monoclinic Sr7Mn4O15 [No. 14] by r2SCAN+U → magnetic moment 0.00 μ_B/atom
orthorhombic NaCaLuZn3O6 [No. 19] by r2SCAN → magnetic moment 0.00 μ_B/atom
Li4MgGa2 [R-3m] by r2SCAN → magnetic moment 0.00 μ_B/atom
orthorhombic Ca2CdBi2 [No. 36] by r2SCAN+rVV10 → magnetic moment 0.00 μ_B/atom
cubic In2SiCl6 [No. 225] by r2SCAN+rVV10 → magnetic moment 0.00 μ_B/atom
monoclinic Pd7Te3 [No. 12] by r2SCAN → magnetic moment 0.00 μ_B/atom
orthorhombic SrAuAl4 [No. 63] by r2SCAN → magnetic moment 0.00 μ_B/atom
trigonal BaSrCu2As2 [No. 164] by r2SCAN → magnetic moment 0.00 μ_B/atom
cubic La3Au3As4 [No. 220] by r2SCAN → magnetic moment 0.00 μ_B/atom
orthorhombic Cs2Hg2ZnTe4 [No. 72] by r2SCAN+rVV10 → magnetic moment 0.00 μ_B/atom
orthorhombic MgPtSi [No. 62] by r2SCAN → magnetic moment 0.00 μ_B/atom
cubic Zn4B6O12S [No. 217] by r2SCAN → magnetic moment 0.00 μ_B/atom
monoclinic Be3SiO5 [No. 4] by r2SCAN → magnetic moment 0.00 μ_B/atom
HgGeSb2 [I-42d] by r2SCAN+rVV10 → magnetic moment 0.00 μ_B/atom
tetragonal NaMgSb [No. 129] by r2SCAN+rVV10 → magnetic moment 0.00 μ_B/atom
hexagonal MoRuP2 [No. 194] by r2SCAN → magnetic moment 0.00 μ_B/atom
tetragonal LiGaSiSe4 [No. 82] by r2SCAN+rVV10 → magnetic moment 0.00 μ_B/atom
PbSb2B6N6Te [P3] by rev-vdW-DF2 → magnetic moment 0.00 μ_B/atom
beta-SnSe by rev-vdW-DF2 → magnetic moment 0.00 μ_B/atom
hexagonal BaZnGa [No. 191] by r2SCAN → magnetic moment 0.00 μ_B/atom
tetragonal RuAl3 [No. 139] by r2SCAN → magnetic moment 0.00 μ_B/atom
rhombohedral CdGeS2 [No. 166] by HSE06+D3 → magnetic moment 0.00 μ_B/atom
hexagonal ScAl3N4 [No. 186] by r2SCAN → magnetic moment 0.00 μ_B/atom
monoclinic CaAl2O4 [No. 4] by r2SCAN → magnetic moment 0.00 μ_B/atom
rhombohedral Sc2Mg12N3 [No. 166] by PBEsol → magnetic moment 0.00 μ_B/atom
rhombohedral In2TaSe2 [No. 160] by r2SCAN → magnetic moment 0.00 μ_B/atom
tetragonal MgNi4H4 [No. 87] by PBEsol → magnetic moment 0.00 μ_B/atom
orthorhombic Zn3Ga4N6 [No. 58] by r2SCAN → magnetic moment 0.00 μ_B/atom
Nd2BiO2 [Cmce] by r2SCAN+rVV10 (remark: 4f moments left out) → magnetic moment 0.00 μ_B/atom
trigonal CaMg2P2 [No. 164] by HSE06 → magnetic moment 0.00 μ_B/atom
orthorhombic Ca4Dy2NiAl2O11 [No. 71] by r2SCAN (remark: 4f moments left out) → magnetic moment 0.00 μ_B/atom
monoclinic Hg2GaTe3Br [No. 4] by r2SCAN+rVV10 → magnetic moment 0.00 μ_B/atom